Computed values

Calculations on an O atom (of a hydroxyl; neighbours Ga at 1.95 Å (which has 4 O), Ga at 2.17 Å (5 O), Zn at 2.20 Å (5 O); H at 0.976 Å; 0.98 Å from the defect) at interstitial H (charge +1; as a hydroxyl; nearest metals Ga at 2.4 Å, Ga at 2.6 Å, Zn at 2.6 Å, Zn at 2.9 Å and Ga at 3.0 Å) in InGaZnO4 (amorphous, low density, 5.53 g/cm³) with LAK with a full core hole on r2SCAN geometries (remark: such values missed their lab check; a learned potential made the glass) yield an oxygen K-edge absorption threshold shift ΔE relative to the same atom in the absence of the defect of 1.42 eV and a shift in the center of gravity of the O K-edge absorption relative to the same atom without the defect of 0.62 eV.